compound  symmetry  functional  average distance from As to its 3 nearest neighbors [Å]
Al2InB3Sb5As  P1  r²SCAN  2.297